First-principles data

α-Al2O3 in R-3c, Ge on Al's site, charge -3, Ge relaxed off the site, no free-carrier scattering, 1e20 defects/cm³
functional: PBEsol (partly with r²SCAN force constants) + T-matrix and Boltzmann transport
remark: the same calculation in r2SCAN missed its lab check on dopants that give free carriers; the defect's scattering is probably a little low
average rate of phonon scattering by defects at 2 THz: 8.0 ns⁻¹
average rate of phonon scattering by defects at 3 THz: 140 ns⁻¹
average rate of phonon scattering by defects at 4 THz: 400 ns⁻¹
average rate of phonon scattering by defects at 6 THz: 330 ns⁻¹
average rate of phonon scattering by defects at 8 THz: 270 ns⁻¹
average rate of phonon scattering by defects at 12 THz: 300 ns⁻¹